{"formula": "CrMnBeAl", "sg": "F-43m", "xc": "r2SCAN", "nearest-neighbour bond length d(Cr–Be) [Å]": 2.50, "nearest-neighbour bond length d(Cr–Mn) [Å]": 2.50, "nearest-neighbour bond length d(Mn–Al) [Å]": 2.50}